First-principles data

Calculations on a Zn atom (bonded to 3 O and 1 H; to 4 O without the defect; 1.65 Å from the defect) at an O vacancy holding one H (charge -1; as H on metal; the missing O was bonded to 4 Zn; nearest metals Zn at 1.9 Å, Zn at 2.0 Å, Zn at 2.1 Å, Zn at 2.2 Å and Zn at 3.4 Å) in amorphous ternary oxide containing gallium and zinc in a mole ratio of 1 to 5 with DFT-r2SCAN (remark: not checked against measurements; a learned potential made the glass; it may ionize in a larger cell; metals trap two of the electrons, and in HSE06 such forms are almost never as stable as charge +1; without the cell's charged background, about 0.2 eV higher per unit of positive charge; with the core hole its sign may differ) yield an initial-state Zn 1s core-level binding energy shift relative to the Zn average in the defect-free film of 0.40 eV and a ΔE_B(Zn 1s, initial state) with respect to the same site in the defect-free cell of 0.26 eV.
With DFT-r2SCAN, we obtain for a Zn atom (bonded to 4 O; 3.13 Å from the defect) at an O vacancy (charge +2; the missing O was bonded to 3 In and 1 Zn; nearest metals Zn at 2.4 Å, In at 2.4 Å, In at 2.5 Å, In at 2.7 Å and In at 2.9 Å) in amorphous In-Ga-Zn oxide (In:Ga:Zn = 1:3:6) (remark: not checked against measurements; a learned potential made the glass; includes a lasting rearrangement of the glass; without the cell's charged background, about 0.2 eV higher per unit of positive charge; with the core hole its sign may differ) an initial-state Zn 1s core-level binding energy shift relative to the Zn average in the defect-free film of 0.08 eV and a ΔE_B(Zn 1s, initial state) with respect to the same site in the defect-free cell of -0.07 eV.
With DFT-r2SCAN, we obtain for a Zn atom (bonded to 4 O; 3.88 Å from the defect) at an O vacancy (charge 0; the missing O was bonded to 2 In and 2 Zn; nearest metals Zn at 2.1 Å, Zn at 2.2 Å, In at 2.3 Å, In at 2.6 Å and Zn at 3.3 Å) in amorphous ternary oxide containing indium and zinc in a mole ratio of 1 to 2 (remark: not checked against measurements; a learned potential made the glass; with the core hole its sign may differ) an initial-state Zn 1s core-level binding energy shift relative to the Zn average in the defect-free film of -0.21 eV and a ΔE_B(Zn 1s, initial state) with respect to the same site in the defect-free cell of 0.09 eV.
With DFT-r2SCAN, we obtain for a Zn atom (neighbours O at 1.95, 2.02 and 2.05 Å; H at 1.62 Å; nearest metal Zn at 3.09 Å; 1.62 Å from the defect) at two interstitial H from a split H2 (charge 0; as one H on metal and a hydroxyl; the metals nearest to either H are Zn at 1.6 Å, Zn at 2.4 Å, Zn at 2.5 Å, In at 2.6 Å and In at 2.7 Å) in amorphous ternary oxide containing indium and zinc in a mole ratio of 1 to 5 (remark: not checked against measurements; a learned potential made the glass; includes a lasting rearrangement of the glass; with the core hole its sign may differ) an initial-state Zn 1s core-level binding energy shift relative to the Zn average in the defect-free film of 0.40 eV and a ΔE_B(Zn 1s, initial state) with respect to the same site in the defect-free cell of 0.15 eV.
Calculations on a Zn atom (bonded to 6 O; 3.73 Å from the defect) at an O vacancy holding one H (charge -1; as H on metal; the missing O was bonded to 2 Ga and 2 Zn; nearest metals Ga at 1.1 Å, Ga at 1.7 Å, Zn at 2.3 Å, Zn at 2.4 Å and Zn at 3.5 Å) in amorphous ternary oxide containing gallium and zinc in a mole ratio of 1 to 1 with DFT-r2SCAN (remark: not checked against measurements; a learned potential made the glass; metals trap two of the electrons; without the cell's charged background, about 0.2 eV higher per unit of positive charge; with the core hole its sign may differ) yield an initial-state Zn 1s core-level binding energy shift relative to the Zn average in the defect-free film of -0.51 eV and a ΔE_B(Zn 1s, initial state) with respect to the same site in the defect-free cell of 0.12 eV.
With DFT-r2SCAN, we obtain for a Zn atom (bonded to 4 O; to 5 O without the defect; 2.70 Å from the defect) at an O vacancy (charge 0; the missing O was bonded to 1 In and 2 Zn; nearest metals In at 1.3 Å, Zn at 1.7 Å, Zn at 2.7 Å, Zn at 2.8 Å and Zn at 3.2 Å) in amorphous InGaZnO_x (In/Ga/Zn molar ratio 5/1/6) (remark: not checked against measurements; a learned potential made the glass; includes a lasting rearrangement of the glass; with the core hole its sign may differ) an initial-state Zn 1s core-level binding energy shift relative to the Zn average in the defect-free film of 0.39 eV and a ΔE_B(Zn 1s, initial state) with respect to the same site in the defect-free cell of 0.30 eV.
Calculations on a Zn atom (bonded to 3 O; to 5 O without the defect; 2.27 Å from the defect) at an O vacancy with one H 4.0 Å away (charge +1; as H on metal; the missing O was bonded to 1 In and 2 Zn; the metals nearest to the vacant site are Zn at 1.8 Å, In at 2.2 Å, Zn at 2.3 Å, In at 2.8 Å and Ga at 3.1 Å) in a-InGaZnO₄ model prepared by cooling at 270 K/ps with DFT-r2SCAN (remark: not checked against measurements; a learned potential made the glass; includes a lasting rearrangement of the glass; without the cell's charged background, about 0.2 eV higher per unit of positive charge; with the core hole its sign may differ) yield an initial-state Zn 1s core-level binding energy shift relative to the Zn average in the defect-free film of 0.75 eV and a ΔE_B(Zn 1s, initial state) with respect to the same site in the defect-free cell of 1.10 eV.
Calculations on a Zn atom (bonded to 4 O; 3.54 Å from the defect) at an O vacancy with one H 3.8 Å away (charge -1; as H on metal; the missing O was bonded to 1 Ga and 2 Zn; the metals nearest to the vacant site are In at 1.6 Å, In at 1.8 Å, Zn at 1.9 Å, Zn at 3.5 Å and In at 3.6 Å) in amorphous InGaZnO_x (In/Ga/Zn molar ratio 5/1/3) with DFT-r2SCAN (remark: not checked against measurements; a learned potential made the glass; it may ionize in a larger cell; metals trap two of the electrons, and in HSE06 such forms are almost never as stable as charge +1; without the cell's charged background, about 0.2 eV higher per unit of positive charge; with the core hole its sign may differ) yield an initial-state Zn 1s core-level binding energy shift relative to the Zn average in the defect-free film of 0.14 eV and a ΔE_B(Zn 1s, initial state) with respect to the same site in the defect-free cell of 0.03 eV.